First-principles data

Compound & Space group & Case & Method & Remark & Result \\
\hline
ordered Mg$_{0.25}$Cd$_{0.75}$S & #215 & - & GGA-PBEsol & - & average volume per atom 24.2 Å³/atom \\
Sr$_2$Zn$_3$Ga$_5$ & #115 & neutral zinc vacancy (4-fold site), 30-atom simulation cell, with respect to the elemental phases & GGA-PBEsol & - & energy of formation 1.04 eV \\
La2Ni2Ga & Cmmm & - & r2SCAN+SOC & - & average DOS within approximately ±0.2 eV of the Fermi level 0.665 states/eV per atom \\
OsTlO$_3$ & #148 & - & HSEsol & - & calculated widest DOS gap near the Fermi level E$_F$ 0.289 eV \\
CaPd$_2$Sn & #194 & substitutional lead impurity at the tin site, 1 in every 8 substituted & r²SCAN & - & a 4.582 angstrom; c-axis length 9.186 angstrom; average nearest-neighbor distance at the 6-coordinate dopant site 2.776 angstrom; relative variation of the volume per atom 0.114 % \\
SrAgAl$_6$ & #123 & substitutional zinc impurity at the silver site, 1 in every 4 substituted & r²SCAN & - & a 4.425 angstrom; c-axis length 8.426 angstrom; average nearest-neighbor distance at the 8-coordinate dopant site 2.614 angstrom; relative variation of the volume per atom -0.360 % \\
MgC2 & - & (110) film, about 14 Å thick, with Ge for the outermost C & TASK & - & calculated band gap 1.82 eV \\
TiNiCo$_2$Al$_{10}$ & #139 & - & HSE & - & calculated band gap 0.00 eV \\
LaY$_3$Ni$_{14}$ & #160 & - & GGA-PBEsol & - & calculated band gap 0.00 eV \\
ordered Si$_{0.5}$Sn$_{0.5}$ & #25 & neutral silicon vacancy (site 6 of 6), 24-site supercell & r²SCAN & - & average displacement of first-nearest-neighbor atoms away from the defect site -0.006 angstrom; maximum change in position of a host atom 0.136 angstrom \\
Ga$_2$Al$_2$PSb$_3$ & #25 & - & HSEsol & - & calculated band gap 0.78 eV \\
Ba$_3$SrIr$_2$O$_8$ & #38 & - & DFT-LDA & - & average DOS within approximately ±0.4 eV of the Fermi level 0.491 states/eV per atom \\
tin sesquiselenide & #9 & neutral selenium vacancy (site 2 of 3), 30-site supercell & r²SCAN & - & average displacement of first-nearest-neighbor atoms away from the defect site -0.359 angstrom; maximum change in position of a host atom 0.508 angstrom \\
Hf3NbAl8 & Cm & Si substituting for Al (site 2 of 4), 1 in 24 & r2SCAN+SOC & - & average DOS within approximately ±0.4 eV of the Fermi level 0.418 states/eV per atom \\
V$_3$SnO$_8$ & #3 & - & BLYP & - & average DOS within approximately ±0.4 eV of the Fermi level 0.414 states/eV per atom; spin polarization ratio near the Fermi energy 93.09 %; highest spin magnetic moment among all atomic sites 1.102 Bohr magnetons \\
WNiAl & #65 & - & HSE & doubtful: it includes the strain energy of another functional's geometry & E$_f$ -0.11 eV/atom \\
La$_2$Sb(100) slab & #139 & slab thickness = 6.9 Å & r²SCAN & - & average DOS within approximately ±0.2 eV of the Fermi level 1.447 states/eV per atom \\
Co$_5$Cu(11-20) slab & #187 & slab thickness = 4.9 Å & HSE & doubtful: the run may have ended in a false, metastable or unconverged electronic or spin state & net magnetic moment μ 1.67 μ_B/atom \\
CaAg$_4$ZnGa$_2$(10-10) slab & #166 & slab thickness = 6.4 Å & r²SCAN & doubtful & average DOS within approximately ±0.2 eV of the Fermi level 0.368 states/eV per atom \\
Y$_3$CuAl$_5$(10-10) slab & #189 & slab thickness = 18.1 Å & HSE & - & electron work function 3.32 eV \\
Sc$_3$GeN(101) slab & #127 & slab thickness = 7.1 Å & MACE-MPA-0 (machine-learned potential) & - & surface energy per unit area 1.48 J/m^2 \\
Sc$_4$SbS$_3$ & #194 & substitutional arsenic impurity at the antimony site, 1 in every 6 substituted & HSE & - & average DOS within approximately ±0.4 eV of the Fermi level 0.376 states/eV per atom \\
BaAsP$_2$ & #2 & - & r²SCAN & - & average volume per atom 26.1 Å³/atom \\
Ta$_8$Ag$_3$Au & #1 & - & GGA-PBEsol & doubtful: it relaxed to a cell whose proportions differ from the given one's by over 8% & average volume per atom 17.5 Å³/atom \\
Pt$_2$CuGa$_3$ & #167 & neutral copper-on-gallium antisite defect, 24-site supercell & r²SCAN & - & average displacement of first-nearest-neighbor atoms away from the defect site -0.002 angstrom; maximum change in position of a host atom 0.062 angstrom \\
Ti$_4$Mo(100) slab & #87 & slab thickness = 10.7 Å & PET-OMat-S (machine-learned potential) & - & surface energy per unit area 2.09 J/m^2 \\
CoPt$_2$(100) slab & #139 & slab thickness = 6.7 Å & GGA-PBEsol & - & surface energy per unit area 2.46 J/m^2 \\
Zr6PdSn2 & P31m & - & HISS & - & average DOS within approximately ±0.4 eV of the Fermi level 0.627 states/eV per atom \\
BePb$_3$S$_4$ & #215 & - & r²SCAN & - & average DOS within approximately ±0.4 eV of the Fermi level 0.110 states/eV per atom \\
Sr$_2$TiTaO$_6$ & #225 & neutral strontium-on-titanium antisite defect, 40-atom simulation cell, with respect to the elemental phases & DFT-LDA & doubtful: it includes the strain energy of another functional's geometry & energy of formation 4.60 eV \\
Na$_6$H$_2$ClF$_3$ & #8 & - & HSE & - & mass density 2.189 g/cc; average nearest-neighbor distance 2.365 angstrom; a 17.90 angstrom; b 3.461 angstrom; c-axis length 6.035 angstrom; conventional-cell β 109.4 degrees \\
Na2Li2RuO4 & C2/m & Pb substituting for Li, 1 in 6 & GGA-PBEsol & not the ground state & net μ$_{spin}$ per cell 5 Bohr magnetons; highest spin magnetic moment among all atomic sites 1.109 Bohr magnetons \\